DFT results

| formula | system | theory | remark | result |
|---|---|---|---|---|
| CH₃OH* → CH₃* + OH* on HfSi(210) (Si-term., b < c < a) | - | optB88-vdW//rev-vdW-DF2 | the same calculation in rev-vdW-DF2 missed its lab check | intrinsic activation energy of the surface step, from the adsorbed reactant 1.23 eV; TS energy vs. gas-phase reactant 0.03 eV |
| reaction Pt(CH3)3(Cp)* → Pt(CH2)(CH3)2(Cp)* + H* on Si-terminated PtSi(011) (axes b < a < c) precovered with 17.7 Pt per nm² | 1.58 nm² cell | r2SCAN+rVV10//rev-vdW-DF2 | the same calculation in rev-vdW-DF2 missed its lab check on clean surfaces' barriers; an adsorbed state may be short-lived; the barrier may be far too high, as the path may not begin at the reactant's lowest pose | intrinsic activation energy of the surface step, from the adsorbed reactant 0.65 eV |
| dissociation of adsorbed HCHO into adsorbed CH₂ and O on F-precovered Rh(111) (11.9 F atoms per nm²) | 1.01 nm² cell | optB88-vdW//rev-vdW-DF2 | the same calculation in rev-vdW-DF2 missed its lab check on clean surfaces' barriers; the barrier may be too high, as the path starts above the reactants' lowest state; the layer rearranges into a higher form than its reference, and a lower one may exist | intrinsic activation energy of the surface step, from the adsorbed reactant 3.19 eV; activation barrier for the back reaction starting from separately adsorbed products 1.99 eV; TS energy vs. gas-phase reactant 1.91 eV; ΔΔE_TS (covered − clean, each vs. gas phase) 1.94 eV |
| the reaction Si(CH3)3(OC(CH3)(CHC(CH3)(O)))* → acac* + Si(CH3)3* on Pt(111) | acac: acetylacetonate | RPBE//rev-vdW-DF2 | the reactant is unbound in this method, so this means little | intrinsic activation energy of the surface step, from the adsorbed reactant 1.71 eV |